Crystal  Symmetry  Theory  Average DOS within approximately ±0.2 eV of the Fermi level [states/eV per atom]  Spin polarization around the Fermi energy [%]  Maximum local spin moment [μB]
trigonal NiAuCo2In2  P3m1, No. 156  WC  0.880  -45.44  0.979